Calculated properties

At the DFT-HSE06 level, Ge4Sn4SeS3Te4 (Pm) (remark: doubtful: it includes the strain energy of another functional's geometry) shows a mixing enthalpy with respect to R3m GeSnSTe and R3m GeSnSeTe of -0.315 meV atom⁻¹.